DFT results

Q: What does DFT (PBEsol) give for AlTi<sub>3</sub>Zn<sub>2</sub> (Cmmm, #65)?
A: The lowest zone-center optical phonon frequency (negative if imaginary) is 132.3 cm-1.

Task: estimate the MACE-MPA-0 (machine-learned potential) result for As<sub>2</sub>ILaO<sub>4</sub> (P4/mmm, #123).
Answer: heat of formation -1.65 eV atom⁻¹

Q: What does DFT (r2SCAN) give for LuRu (Pm-3m, #221)?
A: The computed energy gap is 0.00 eV.

Q: What does r2SCAN0 give for ordered In<sub>0.5</sub>Al<sub>0.5</sub>N (R-3m, #166) (at 12 GPa)?
A: The computed direct band gap is 5.119 eV.
Experimentally, In0.5Al0.5N (alloy, wurtzite, P63mc) has an optical gap of 2.56 eV (film, sputtered on sapphire, degenerate n-type 10^20-10^21 cm-3, Burstein-Moss shifted).

Q: What does MACE-MPA-0 (machine-learned potential) give for CoMoTiV (F-43m, #216)?
A: The mean atomic volume is 13.7 Å³ per atom.

Q: What does HISS give for Ag2MnSnSe4 (I-42m)?
A: The total magnetic moment per atom is 0.62 μB per atom.

Q: What does SCAN+rVV10 give for In<sub>2</sub>P<sub>2</sub>S<sub>2</sub>Se<sub>3</sub>Te<sub>3</sub> (P1, #1) (remark: doubtful: it includes the strain energy of another functional's geometry)?
A: The heat of formation is -0.24 eV atom⁻¹.

Q: What does DFT (r2SCAN) give for Al<sub>3</sub>Li<sub>4</sub> (Immm, #71)?
A: The heat of formation is -0.10 eV atom⁻¹.